Simulation summary

Compound; Space group; System; Functional; Remark; Result; measured
cubic Ni7Sb; Fm-3m; -; DFT (PBEsol); -; "density of states within about 0.2 eV of the Fermi level 1.391 states/eV per atom; spin polarisation near the Fermi level -52.46 %; shear modulus (Hill average) 78.00 GPa; Young's modulus (Hill average) 207.9 GPa; elastic constant C11 269.1 GPa; elastic constant C12 176.4 GPa"; -
trigonal MgCdBe2Se4; P3m1; -; r²SCANh; -; calculated band gap 2.66 eV; -
tetragonal FeIn2S4; I-4; -0.5% biaxial strain in the (110) plane; DFT (r2SCAN); -; volume 24.3 Å³ per atom; -
trigonal Na3CrBr6; P-31c; -; DFT (LDA); -; magnetic moment 0.30 μB per atom; -
r-BN; R3m; at 3 GPa; BEEF-vdW; doubtful; hole mass (harmonic mean over directions) 0.959 m_e; -
Nb3S2; I4/mmm; -; LDA (VWN); -; density of states within about 0.2 eV of the Fermi level 0.500 states/eV per atom; -
rhombohedral CsOsBr6; R-3m; at 4 GPa; hybrid DFT (HSE06); -; magnetic moment 0.38 μB per atom; -
tetragonal Cs4KCuO2Te; P4/mmm; -; DFT (PBEsol); without LO-TO splitting; highest zone-center phonon 607 cm⁻¹; -
cubic CuIn4; Im-3m; -; DFT (r2SCAN); -; density of states within about 0.2 eV of the Fermi level 0.382 states/eV per atom; -
hexagonal Ba5Ga5Sn; P-6m2; -1.2% biaxial strain in the (0001) plane; DFT (LDA); -; density of states within about 0.4 eV of the Fermi level 0.430 states/eV per atom; -
Ca5Mg4Al; P4/mmm; -; DFT (LDA); doubtful: it includes the strain energy of another functional's geometry; formation energy -0.11 eV per atom; -
trigonal Ge2Sb2Se5; P-3m1; P-3m1 order with 14% unlike pairs; rev-vdW-DF2; -; formation energy -0.24 eV per atom; -
palmierite-type Ba3V2O8; -; -1% biaxial strain in the (0001) plane; DFT (PBEsol); -; calculated band gap 3.74 eV; unstrained Ba3V2O8 (rhombohedral, R-3m): optical gap 4.0 eV (fundamental absorption boundary, optical absorption)
triclinic La4Ni3PtO10; P-1; -1% biaxial strain in the (001) plane; hybrid DFT (HSE06); -; volume 13.0 Å³ per atom; -
trigonal Mn3Ni2Cu; P3m1; -; PET-OMat-S (machine-learned potential); -; "shear modulus (Hill average) 87.21 GPa; Young's modulus (Hill average) 223.8 GPa; elastic constant C11 305.3 GPa; elastic constant C12 127.7 GPa; elastic constant C13 86.77 GPa; elastic constant C33 335.2 GPa"; -
orthorhombic C6H10N2O4; Ibam; at 4 GPa; r²SCAN+D3(BJ); -; hole mass (harmonic mean over directions) 4.180 m_e; -